Calculations on Ni2GeSi (space group Pmm2) (+2% biaxial strain in (001), no Poisson relaxation) with WC yield an electronic density of states near the Fermi level (within about 0.2 eV) of 0.320 states/eV per atom and a mean carrier speed at the Fermi energy of 5.681 10⁵ m/s.
With GGA-PBEsol, we obtain for TaSiC2 (space group P63mc) (on the lattice of TiSiC2) an electronic density of states near the Fermi level (within about 0.2 eV) of 0.303 states/eV per atom.
With optB86b-vdW, we obtain for ZrSnS2Se2 (space group P2/m) an electronic density of states near the Fermi level (within about 0.2 eV) of 0.204 states/eV per atom.
Calculations on an atomically thin sheet of IrAsI with GGA-PBE yield an electronic density of states near the Fermi level (within about 0.2 eV) of 0.811 states/eV per atom.
Calculations on GaAlNSb (space group P3m1) with GGA-PBE yield an electronic density of states near the Fermi level (within about 0.2 eV) of 0.372 states/eV per atom.
Calculations on Ga2B2N3P (space group P3m1) with LDA yield an electronic density of states near the Fermi level (within about 0.2 eV) of 0.220 states/eV per atom.
With LDA, we obtain for Ni6GeSi (space group P4/mmm) ((001) plane strained biaxially by +1%) (remark: doubtful: the average over energy may be far from the value at the Fermi level itself, and can even change the other way) an electronic density of states near the Fermi level (within about 0.2 eV) of 0.466 states/eV per atom.
With GGA-PBE, we obtain for CsTi2P2 (space group I4/mmm) (using the CsMn2P2 cell parameters) an electronic density of states near the Fermi level (within about 0.2 eV) of 0.825 states/eV per atom.